Computed values

We ran DFT-r2SCAN on TaCo2Pd (space group P4/mmm, no. 123) and found that its imaginary dielectric function ε2 (interband only) at 0.5 eV is 14, its imaginary dielectric function ε2 (interband only) at 0.75 eV is 18, its imaginary dielectric function ε2 (interband only) at 1 eV is 20, its imaginary dielectric function ε2 (interband only) at 1.25 eV is 27, its imaginary dielectric function ε2 (interband only) at 1.5 eV is 34 and its imaginary dielectric function ε2 (interband only) at 2 eV is 55.

When Cs2MoBr4Cl2 (space group C2/m, no. 12) is calculated with r2SCAN+U+rVV10, the max. atomic-sphere spin moment ms is 1.48 μB.

When GdBiCu2O2S2 (space group P4mm, no. 99) is calculated with r2SCAN shifted to the HSE06 gap, the long-wavelength refractive index is 2.80, the high-frequency dielectric constant is 7.82, the n at 589 nm is 3.08, the long-wavelength birefringence is 0.076, the optical birefringence at 589 nm is 0.050 and the direct absorption onset at α = 1 μm⁻¹ is 1.77 eV.

We ran DFT-r2SCAN on LiAcSiO4 (space group Pnma, no. 62) and found that its volume per atom is 13.1 Å³ per atom.

We ran DFT-r2SCAN on Ti2Au2In (space group P4/mbm, no. 127) and found that its G is 52.5 GPa, its Young modulus is 139 GPa, its Poisson's ratio is 0.32, its density is 10.9 g cm⁻³, its bulk modulus is 129 GPa and its universal anisotropy index A^U is 0.25.

We ran DFT-r2SCAN on PdAu2Sn2Sb2 (space group C2/m) and found that its Sn 5p orbital occupancy per atom is 2.5, its normalized first moment of the occupied Sn 5p projected density of states about EF is -3.42 eV, its Sb 5s orbital occupancy per atom is 1.8, its normalized first moment of the occupied Sb 5s projected density of states about EF is -9.46 eV, its Sb 5p orbital occupancy per atom is 3.4 and its normalized first moment of the occupied Sb 5p projected density of states about EF is -3.36 eV.

When BaMg2CrN4 (space group Pmn21) is calculated with DFT-r2SCAN, the hole effective mass along [001] is 0.80 m_e, the hole eff. mass (a direction) is 2.9 m_e and the hole mass along the b-axis is 4.0 m_e.

We ran DFT-r2SCAN on K2(HCO3)F·H2O (space group P2_1/m, no. 11) and found that its electron m* at 5° relative to the a–b plane normal is 0.57 m_e, its electron effective mass me* along the b direction is 0.63 m_e and its electron effective mass at 5° from the a axis is 0.64 m_e.

When Ti2Fe2Rh2InAl (space group P-4m2, no. 115) is calculated with DFT-r2SCAN, the bulk modulus is 159 GPa.

When KNi2Te3 (space group P-3m1, no. 164) is calculated with r2SCAN+rVV10, the K 3p orbital occupancy per atom is 6.0, the band center ε_3p − E_VBM of occupied K states is -14.75 eV, the Ni 3d orbital occupancy per atom is 8.9, the band center ε_3d − E_VBM of occupied Ni states is -1.82 eV, the Te 5s orbital occupancy per atom is 1.8 and the band center ε_5s − E_VBM of occupied Te states is -11.55 eV.

When KYGe2Cl8 (space group P-1) is calculated with r2SCAN+rVV10, the average net Bader charge per K atom is 0.87 e, the average net Bader charge per Y atom is 2.19 e, the average net Bader charge per Ge atom is 1.20 e and the average net Bader charge per Cl atom is -0.68 e.

When MgCu9In2 (space group R-3m, no. 166) is calculated with DFT-r2SCAN, the average Bader volume per Mg atom is 6.6 Å3, the average Bader volume per Cu atom is 14.0 Å3 and the average Bader volume per In atom is 18.4 Å3.

We ran r2SCAN+SOC on BaSi(PO4)2 (space group C2/m, no. 12) and found that its band gap Eg including spin-orbit coupling (r2SCAN) is 6.22 eV.

When Rb3In(IO3)6 (space group P-1, no. 2) is calculated with DFT-r2SCAN, the B/G is 1.49, the longitudinal wave velocity is 3.38 km s⁻¹, the shear sound velocity is 2.01 km s⁻¹, the Debye-averaged speed of sound is 2.22 km s⁻¹, the ΘD is 255 K and the minimum lattice thermal conductivity is 0.61 W/mK.

We ran r2SCAN+rVV10 on CsNaHgTe2 (space group I-4m2) and found that its volume per atom is 35.3 Å³ per atom.

When Sc6As3SeS2 (space group C2/m, no. 12) is calculated with DFT-r2SCAN, the ρ × λ (worst axis) is 17.9 ×10⁻¹⁶ Ω m².